Simulation summary

compound & space group & system & method & remark & result \\
\hline
TiAl3-type Pd$_{3}$In & - & Zr$_{\mathrm{In}}$ defect, 1 out of 8 & DFT (r2SCAN) & - & mean density of states in a window of roughly ±0.4 eV centred on E$_{F}$ 0.420 states/eV per atom \\
VS$_{2}$ & R3m & - & rVV10 & - & bulk modulus B$_{0}$ 50 GPa \\
TaCo$_{2}$Ni & I-4m2 & - & DFT (r2SCAN) & - & magnetic moment per atom 0.51 Bohr magnetons per atom \\
FeGa$_{3}$ & P4$_{2}$/mnm & Ru$_{\mathrm{Fe}}$ defect, 1 out of 8 & optPBE-vdW & - & theoretical largest gap near E$_{F}$ 0.348 eV; theoretical energy of the lowest unoccupied state relative to the highest occupied state 0.348 eV \\
Nb$_{2}$GaC & R-3m & - & DFT (r2SCAN) & - & unit-cell parameter a 3.149 Å; lattice parameter c 20.41 Å \\
AsS & P2$_{1}$2$_{1}$2$_{1}$ & Cl$_{\mathrm{S}}$ defect (site 1 of 2), 1 out of 16 & optB88-vdW & doubtful: it includes the strain energy of another functional's geometry & substitutional energy -0.18 eV \\
Cu3Au-type CrPt$_{3}$ & - & Zn$_{\mathrm{Pt}}$ defect, 1 out of 24 & DFT (r2SCAN) & - & unit-cell parameter a 3.891 Å; mean dopant-site bond length (CN = 12) 2.726 Å; volume change per atom -0.257 % \\
InAlPSb & P3m1 & neutral Sb-on-In antisite, 36-atom cell, from the pure elements & vdW-DF3-opt1 & doubtful: it includes the strain energy of another functional's geometry & ΔE$_{f}$ 1.24 eV \\